Simulation summary

Q: What does ωB97X-D3(BJ) give for the gas-phase oxidative addition CoCp(CO) + N2H4 → Co(NH2)2Cp(CO)?
A: The Hirshfeld partial charge on Co in the reaction product is 0.16 e.

Q: What does ωB97X-D3(BJ) give for the gas-phase insertion Co(tmeda)Cl2 + SiH2 → Co(SiH2Cl)(tmeda)Cl (tmeda: tetramethylethylenediamine)?
A: The Hirshfeld partial charge on Co in the reaction product is 0.18 e and the Hirshfeld partial charge on Si in the reaction product is 0.10 e.